Crystal; System; Functional; Remark; 0 K thermochemical limit for the reaction [eV]
gas-phase dissociative electron attachment e⁻ + Si(GeH3)(NMe2)3 → Si(NMe2)3 + GeH3⁻; -; PBE0-D3(BJ)//ωB97X-D3(BJ); not checked against measurements; 1.55
gas-phase ion-pair formation e⁻ + AsH2(hmds) → AsH(hmds)⁺ + H⁻ + e⁻; hmds: bis(trimethylsilyl)amido; r²SCAN-D4//ωB97X-D3(BJ); not checked against measurements; 8.75
gas-phase dissociative ionization e⁻ + Si(NMe2)2(OH) → Si(NMe2)2 + OH⁺ + 2 e⁻; -; CCSD(T)//ωB97X-D3(BJ); not checked against measurements; 16.35
gas-phase dissociative electron attachment e⁻ + InCl2(hmds) → InCl(hmds) + Cl⁻; hmds: bis(trimethylsilyl)amido; PBE0-D3(BJ)//ωB97X-D3(BJ); not checked against measurements; 0.31
the gas-phase dissociative ionization e⁻ + Mg(EtCp)(OH) → Mg(EtCp) + OH⁺ + 2 e⁻; -; PBE0-D3(BJ)//ωB97X-D3(BJ); not checked against measurements; 17.40
the gas-phase ion-pair formation e⁻ + PtCl2(tmeda) → PtCl2⁻ + tmeda⁺ + e⁻; tmeda: tetramethylethylenediamine; r²SCAN-D4//ωB97X-D3(BJ); not checked against measurements; 6.46
gas-phase dissociative electron attachment e⁻ + LaPhCl2 → LaPhCl⁻ (rearranged) + Cl; -; PBE0-D3(BJ)//ωB97X-D3(BJ); not checked against measurements; 4.41
gas-phase dissociative ionization e⁻ + HfI(NMe2)2 → HfI(NMe2) + NMe2⁺ (rearranged) + 2 e⁻; -; r²SCAN-D4//ωB97X-D3(BJ); not checked against measurements; 10.01
gas-phase dissociative ionization e⁻ + AsMe2(NEt2) → AsMe(NEt2)⁺ + CH3 + 2 e⁻; -; r²SCAN-D4//ωB97X-D3(BJ); not checked against measurements; 8.53
Cl⁻ + ZrCl3(C2H4)⁺ ion-pair channel of gas-phase ZrCl4(C2H4) under electron impact; -; CCSD(T)//ωB97X-D3(BJ); not checked against measurements; 7.68
the gas-phase dissociative electron attachment e⁻ + NbCl4(NHtBu) → NbCl3(NHtBu)⁻ + Cl; -; B2GP-PLYP-D3(BJ)//ωB97X-D3(BJ); not checked against measurements; 1.47
gas-phase dissociative ionization e⁻ + Cu(nacnac)(OH2) → Cu(nacnac)⁺ + H2O + 2 e⁻; nacnac: N,N'-dimethyl-2,4-pentanediiminato; r²SCAN-D4//ωB97X-D3(BJ); not checked against measurements; 7.00
gas-phase dissociative electron attachment e⁻ + Sb(NHMe)3 → Sb(NHMe)2 + NHMe⁻; -; B2GP-PLYP-D3(BJ)//ωB97X-D3(BJ); not checked against measurements; 2.25
gas-phase dissociative ionization e⁻ + V(NtBu)I3 → V(NtBu)I2⁺ + I + 2 e⁻; -; r²SCAN-D4//ωB97X-D3(BJ); "not checked against measurements; includes a large, rough spin-orbit shift"; 10.34
gas-phase dissociative ionization e⁻ + BH(tBu)2 → B(tBu)2 + H⁺ + 2 e⁻; -; B2GP-PLYP-D3(BJ)//ωB97X-D3(BJ); not checked against measurements; 17.88
gas-phase dissociative electron attachment e⁻ + Ti(SiMe3)(OMe)3 → Ti(OMe)3⁻ + SiMe3; -; PBE0-D3(BJ)//ωB97X-D3(BJ); not checked against measurements; 2.04
the gas-phase ion-pair formation e⁻ + Zr(OMe)3(OSiMe3) → Zr(OMe)3⁺ + OSiMe3⁻ + e⁻; -; ωB97M-V//ωB97X-D3(BJ); not checked against measurements; 8.66
gas-phase ion-pair formation e⁻ + PMe2(OiPr) → PMe(OiPr)⁺ + CH3⁻ + e⁻; -; r²SCAN-D4//ωB97X-D3(BJ); not checked against measurements; 9.85
gas-phase dissociative ionization e⁻ + Zr(NH2)(NMe2) → Zr(NH2) + NMe2⁺ (rearranged) + 2 e⁻; -; PBE0-D3(BJ)//ωB97X-D3(BJ); "not checked against measurements; a ground state's spin is unsure"; 9.72
gas-phase ion-pair formation e⁻ + Hf(OMe)4(SMe2) → Hf(OMe)3(SMe2)⁺ + OCH3⁻ + e⁻; -; PBE0-D3(BJ)//ωB97X-D3(BJ); not checked against measurements; 7.65
gas-phase dissociative electron attachment e⁻ + TeMe(OSiMe3) → Te(OSiMe3)⁻ + CH3; -; ωB97M-V//ωB97X-D3(BJ); not checked against measurements; 0.22
gas-phase dissociative ionization e⁻ + PMe2(SMe) → PMe2 + SMe⁺ (rearranged) + 2 e⁻; -; CCSD(T)//ωB97X-D3(BJ); not checked against measurements; 10.73
gas-phase dissociative ionization e⁻ + ScCl2(SMe) → ScCl2 + SMe⁺ (rearranged) + 2 e⁻; -; PBE0-D3(BJ)//ωB97X-D3(BJ); not checked against measurements; 11.75
the gas-phase dissociative ionization e⁻ + Pt(CO)3(NH3) → Pt(CO)2(NH3)⁺ + CO + 2 e⁻; -; CCSD(T)//ωB97X-D3(BJ); not checked against measurements; 8.02